[LAK on r2SCAN geometries] amorphous InGaZnO4 of low density (5.53 g/cm³), Ga atom (bonded to 4 O; 3.22 Å from the defect) at an O vacancy holding one H (charge -1; as H on metal; the missing O was bonded to 2 In and 1 Zn; nearest metals Zn at 1.7 Å, In at 1.7 Å, In at 2.3 Å, Zn at 3.2 Å and In at 3.3 Å) (remark: such values missed their lab check; a learned potential made the glass; metals trap two of the electrons, and in HSE06 such forms are almost never as stable as charge +1; the sign means little, as η is near 1): quadrupole coupling C_Q of ⁷¹Ga = 16.0 MHz